Q: What does r²SCAN+rVV10 give for Ge0.12Sb0.26Se0.13S0.49 glass (remark: a learned potential made the glass)?
A: The mean Born charge (Ge) is 2.75 e, the mean Born charge (S) is -1.79 e, the mean Born charge (Sb) is 2.93 e and the mean Born charge (Se) is -1.62 e.

Q: What does r²SCAN+rVV10 give for Zn0.58Si0.3W0.12O1.54 glass (remark: a learned potential made the glass)?
A: The mean Born charge (O) is -1.83 e, the mean Born charge (Si) is 3.28 e, the mean Born charge (W) is 4.95 e and the mean Born charge (Zn) is 2.16 e.